Simulation summary

r²SCAN+rVV10 run on CaMgP8 (space group P-1) finished: volume = 21.3 Å³/atom
r2SCAN run on trigonal CuCrTi2S6 (space group P312) finished: density = 3.79 g/cm³, cohesive energy = 4.65 eV/atom
r2SCAN run on tetragonal NdAgOS (space group P4/nmm) finished: density = 6.83 g/cm³, energy above competing phases = 21 meV/atom
r²SCAN+U+rVV10 run on monoclinic Tl3CuBr6 (space group P2_1/c) finished: shear modulus = 10 GPa, Young's modulus = 26 GPa
HSE06 run on orthorhombic CdBeS2 (space group Pna2_1) finished: computed least direct gap = 3.64 eV
r2SCAN run on HfPtSn (space group F-43m) finished: bulk modulus = 153 GPa
r²SCAN+U run on rutile (TiO2) finished: bulk modulus = 235 GPa; vs measured: bulk modulus = 215.5 GPa (rutile, adiabatic, ultrasonic)
r²SCANh run on triclinic Sr8HgSn7O24 (space group P-1), no spin finished: energy of formation = -2.28 eV/atom